Computed values

tetragonal CdVPd$_2$ in P4/mmm (on the lattice of MgVPd2) was studied in HISS, where its DOS within ~0.2 eV of E$_F$ equals 0.415 states/eV per atom and its average Fermi velocity equals 5.716 10⁵ m/s.

hexagonal ZrNbGaC in P6$_3$mc was studied in r²SCAN, where its DOS within ~0.2 eV of E$_F$ equals 0.289 states/eV per atom.

orthorhombic W$_4$MoC$_5$ in Amm2 was studied in PBEsol, where its DOS within ~0.2 eV of E$_F$ equals 0.160 states/eV per atom, its modulus of rigidity (Hill average) equals 289.1 GPa, its modulus of elasticity (Hill average) equals 699.4 GPa, its polycrystalline Poisson's ratio ν (Hill average) equals 0.210, its polycrystalline P-wave velocity equals 7.386 km s⁻¹ and its shear sound speed (polycrystalline) equals 4.477 km s⁻¹.

Within revTPSS, tetragonal PdNi$_2$Ga in P4/mmm is found to have a DOS within ~0.2 eV of E$_F$ of 0.750 states/eV per atom, an average Fermi velocity of 2.821 10⁵ m/s, a spin polarization near the Fermi level of -57.75 % and a highest spin moment of any atom of 0.394 Bohr magnetons.

rhombohedral ScTiP$_2$ in R$\bar{3}$m was studied in r²SCAN, where its DOS within ~0.2 eV of E$_F$ equals 0.512 states/eV per atom and its average Fermi velocity equals 4.386 10⁵ m/s.

Within r²SCAN, cubic Ti$_3$GaC in Pm$\bar{3}$m is found to have a DOS within ~0.2 eV of E$_F$ of 0.568 states/eV per atom, a ħω_p (directional average) of 3.067 eV and a directionally averaged resistivity–mean free path product of 15.89 10⁻¹⁶ Ω m².

cubic PtPdNi$_4$ in F$\bar{4}$3m was studied in HSE06, where its DOS within ~0.2 eV of E$_F$ equals 0.408 states/eV per atom, its spin polarization near the Fermi level equals -53.85 % and its highest spin moment of any atom equals 0.888 Bohr magnetons.

Within HSE06, tetragonal MgNi$_2$Ga in P4/mmm is found to have a DOS within ~0.2 eV of E$_F$ of 0.457 states/eV per atom and an average Fermi velocity of 5.666 10⁵ m/s.

monoclinic Mo$_3$W$_5$ in C2 was studied in OFR2, where its DOS within ~0.2 eV of E$_F$ equals 0.508 states/eV per atom.

Within r²SCAN, tetragonal AgCu$_2$AsTe$_4$ in I$\bar{4}$2m (+1.6% biaxial strain in the (001) plane) is found to have a DOS within ~0.2 eV of E$_F$ of 0.198 states/eV per atom, an E(ε) − E(0) of 2.305 meV per atom and an average in-plane stress (σ$_{xx}$ + σ$_{yy}$)/2 (tensile > 0) of 0.840 GPa.

W2MnS4Se2 in P3m1 was studied in TASK (remark: not the ground state), where its DOS within ~0.2 eV of E$_F$ equals 0.122 states/eV per atom, its spin polarization near the Fermi level equals 99.21 % and its highest spin moment of any atom equals 3.629 Bohr magnetons.

Within rSCAN, trigonal La$_2$YO$_3$ in P$\bar{3}$m1 (+2.4% biaxial strain in the (0001) plane, other dimensions held) is found to have a DOS within ~0.2 eV of E$_F$ of 0.458 states/eV per atom, an E(ε) − E(0) of 15.38 meV per atom and an average in-plane stress (σ$_{xx}$ + σ$_{yy}$)/2 (tensile > 0) of 6.458 GPa.

trigonal YScAu$_2$Ga$_2$ in P$\bar{3}$m1 (on the lattice of YScCu2Ga2) was studied in LDA, where its DOS within ~0.2 eV of E$_F$ equals 0.378 states/eV per atom.

hexagonal BP (boron monophosphide) in P6$_3$/mmc was studied in WC, where its DOS within ~0.2 eV of E$_F$ equals 0.257 states/eV per atom, its average Fermi velocity equals 10.56 10⁵ m/s and its total energy per atom referenced to the zinc-blende (B3) structure equals 1093 meV per atom.

Within HSE03, orthorhombic YAu$_4$In in Cmmm is found to have a DOS within ~0.2 eV of E$_F$ of 0.308 states/eV per atom.

Hf3Te2 in I4/mmm (-0.75% biaxial strain in the (001) plane) was studied in r²SCAN-L, where its DOS within ~0.2 eV of E$_F$ equals 0.434 states/eV per atom.

Within PBEsol, hexagonal BaPtCu$_4$ in P$\bar{6}$m2 is found to have a DOS within ~0.2 eV of E$_F$ of 0.289 states/eV per atom, a modulus of rigidity (Hill average) of 39.34 GPa, a modulus of elasticity (Hill average) of 104.8 GPa, an elastic stiffness constant C$_{11}$ of 136.4 GPa, an elastic stiffness constant C$_{12}$ of 74.16 GPa and an elastic stiffness constant C$_{13}$ of 85.84 GPa.

Within HSE06, tetragonal GdTeSe$_2$O in P4/nmm (+2.4% shear strain between [100] and [001]) is found to have a DOS within ~0.2 eV of E$_F$ of 0.113 states/eV per atom, a spin polarization near the Fermi level of 0.21 %, a highest spin moment of any atom of 6.943 Bohr magnetons, an E(ε) − E(0) of 0.772 meV per atom and a shear stress σ$_s$ of 0.450 GPa.

Within WC, rhombohedral SrIrGe$_2$ in R$\bar{3}$m is found to have a DOS within ~0.2 eV of E$_F$ of 0.601 states/eV per atom and an average Fermi velocity of 4.031 10⁵ m/s.

Pt7Ni in Fm-3m (+2% biaxial strain in the (001) plane) was studied in PBEsol, where its DOS within ~0.2 eV of E$_F$ equals 1.693 states/eV per atom, its spin polarization near the Fermi level equals -25.16 %, its highest spin moment of any atom equals 0.909 Bohr magnetons, its E(ε) − E(0) equals 9.531 meV per atom and its average in-plane stress (σ$_{xx}$ + σ$_{yy}$)/2 (tensile > 0) equals 4.902 GPa.

Within LDA, tetragonal ZrCuSi$_2$ in P4/nmm (on the lattice of ZrCuGe2) is found to have a DOS within ~0.2 eV of E$_F$ of 0.423 states/eV per atom.

rhombohedral SrAgZnGa in R3m (on the lattice of SrPdZnGa) was studied in PBEsol, where its DOS within ~0.2 eV of E$_F$ equals 0.492 states/eV per atom, its average Fermi velocity equals 5.820 10⁵ m/s, its ħω_p (directional average) equals 5.137 eV, its ħω_p,ab equals 5.901 eV, its directionally averaged resistivity–mean free path product equals 14.28 10⁻¹⁶ Ω m² and its resistivity–mean free path product in the basal plane equals 11.09 10⁻¹⁶ Ω m².

NiRh2Ga3 in P4/mmm (on the lattice of IrRh2Ga3) was studied in PBEsol, where its DOS within ~0.2 eV of E$_F$ equals 0.544 states/eV per atom, its ħω_p (directional average) equals 4.779 eV, its ħω_p,ab equals 4.887 eV, its Drude ħω_p (c-axis component) equals 4.556 eV, its directionally averaged resistivity–mean free path product equals 11.20 10⁻¹⁶ Ω m² and its resistivity–mean free path product in the basal plane equals 11.38 10⁻¹⁶ Ω m².

Within PBEsol, orthorhombic HfMoTi$_2$N$_4$ in Pmm2 is found to have a DOS within ~0.2 eV of E$_F$ of 0.482 states/eV per atom, a modulus of rigidity (Hill average) of 163.3 GPa, a modulus of elasticity (Hill average) of 415.8 GPa, a polycrystalline Poisson's ratio ν (Hill average) of 0.273, a polycrystalline P-wave velocity of 7.663 km s⁻¹ and a shear sound speed (polycrystalline) of 4.282 km s⁻¹.

β-elemental tin in I4$_1$/amd (+1.2% biaxial strain in the (100) plane) was studied in r²SCAN+D3(BJ)-ATM, where its DOS within ~0.2 eV of E$_F$ equals 0.433 states/eV per atom, its average Fermi velocity equals 13.29 10⁵ m/s, its ħω_p (directional average) equals 9.020 eV, its directionally averaged resistivity–mean free path product equals 8.748 10⁻¹⁶ Ω m², its E(ε) − E(0) equals 1.287 meV per atom and its average in-plane stress (σ$_{xx}$ + σ$_{yy}$)/2 (tensile > 0) equals 0.751 GPa.

face-centered cubic platinum was studied in LDA (VWN), where its DOS within ~0.2 eV of E$_F$ equals 1.800 states/eV per atom and its average Fermi velocity equals 4.353 10⁵ m/s.

Within PBEsol, VPt3 in Pm-3m (-3% uniaxial strain along [001]) is found to have a DOS within ~0.2 eV of E$_F$ of 1.060 states/eV per atom, an average Fermi velocity of 2.531 10⁵ m/s, a spin polarization near the Fermi level of 73.76 %, a highest spin moment of any atom of 1.411 Bohr magnetons, an E(ε) − E(0) of 10.44 meV per atom and a stress along the uniaxial loading direction (positive for tension) of -7.459 GPa. When unstrained VPt3 (phase not stated) is measured, the ordered moment is 1 μB (for V, 1.7 K, atomically ordered).

Within PBEsol, Zr2S in P63/mmc is found to have a DOS within ~0.2 eV of E$_F$ of 0.435 states/eV per atom.

Within BEEF-vdW, tetragonal BaMnAs in P4/nmm is found to have a DOS within ~0.2 eV of E$_F$ of 0.665 states/eV per atom, a spin polarization near the Fermi level of -47.50 % and a highest spin moment of any atom of 2.187 Bohr magnetons.

Within r²SCAN+rVV10, monoclinic Co$_2$Al$_5$ in C2/m is found to have a DOS within ~0.2 eV of E$_F$ of 0.341 states/eV per atom.

Pt2Mo-type MoNi$_2$ was studied in r²SCAN, where its DOS within ~0.2 eV of E$_F$ equals 0.675 states/eV per atom and its average Fermi velocity equals 4.007 10⁵ m/s.

orthorhombic Sr$_2$LiSi in Amm2 was studied in rev-vdW-DF2, where its DOS within ~0.2 eV of E$_F$ equals 0.719 states/eV per atom and its average Fermi velocity equals 2.750 10⁵ m/s.